Simulation summary

* WNi4 (I4/m): LAK (remark: not checked against measurements) AFS (sum of spin-up and spin-down) 24.7 Å⁻², ⟨vF⟩ 2.76 ×10⁵ m/s, N(EF) 0.844 states/(eV atom)
* InPd2 (Pnma): TASK (remark: not checked against measurements) AFS (sum of spin-up and spin-down) 24.0 Å⁻², ⟨vF⟩ 8.01 ×10⁵ m/s, N(EF) 0.368 states/(eV atom)